First-principles data

According to RPBE//rev-vdW-DF2, COH on O-precovered Ru(0001) (9.8 O/nm²) (in-plane cell area 1.02 nm²) (remark: the same calculation in rev-vdW-DF2 missed its lab check on clean surfaces) has a ΔE_f (vs. CH4(g), H2O(g), H2(g)) of 2.03 eV and an E_ads − E_ads(clean surface), positive if weaker of 0.55 eV.
According to r2SCAN, F at an interstitial site in low-density amorphous InGaZnO4, ρ = 5.53 g cm⁻³ (fluoride site at q = -1, bond lengths F–Zn 2.02 Å and F–In 2.31 Å, E_F at the CBM, referenced to ½F2) (remark: a learned potential made the glass; not checked against measurements; one site in one model) has a defect formation energy E^f[X^q] for q = -1 of -3.83 eV.
At the r2SCAN+rVV10//rev-vdW-DF2 level, the Rh(CH2CHCCH2)/Rh(211) adsorption system (remark: the same calculation in rev-vdW-DF2 missed its lab check; the slab's lower magnetic state isn't used) shows an E_form (ref. Rh(s), CH4(g), H2(g)) of 3.38 eV.
According to optB88-vdW//rev-vdW-DF2, HCO adsorbed on Si-terminated PtSi(011) (axes b < a < c) (remark: the same calculation in rev-vdW-DF2 missed its lab check) has a ΔE_f (vs. CH4(g), H2O(g), H2(g)) of 1.44 eV.
According to r2SCAN, V_O defect in the interface region of a-ZrO2 on a-Al2O3 (distance to interface 1 = 0.1 Å, in a-Al2O3, neighbors 1 × Al, 2 × Zr, E_F − E_VBM(a-ZrO2) = 0, μ from the O2 molecule) (remark: one site in one model; a nearby site is lower; a lower state of another sort isn't counted; not checked against measurements) has an E^f (q = 0) of 6.80 eV.
At the r2SCAN+rVV10//rev-vdW-DF2 level, the CH3O/Ir(211) adsorption system (remark: the same calculation in rev-vdW-DF2 missed its lab check) shows a ΔE_f (vs. CH4(g), H2O(g), H2(g)) of 0.21 eV.
According to optB88-vdW//rev-vdW-DF2, the MoO/Mo(110) adsorption system (remark: the same calculation in rev-vdW-DF2 missed its lab check) has an E_form (ref. Mo(s), H2O(g), H2(g)) of -0.41 eV.
According to RPBE//rev-vdW-DF2, SiFI* on Si-terminated t-MoSi2(112) (remark: the same calculation in rev-vdW-DF2 missed its lab check; some starts fell apart, so it may be short-lived) has a formation energy w.r.t. HF(g) + SiH4(g) + HI(g) + H2(g) of -1.84 eV.
At the r2SCAN+rVV10//rev-vdW-DF2 level, surface-bound Al(CH3CH(CH2)CH3) on NiAl (110), Al/Ni-terminated (remark: the same calculation in rev-vdW-DF2 missed its lab check) shows an E_form (ref. Al(s), CH4(g), H2(g)) of 1.67 eV.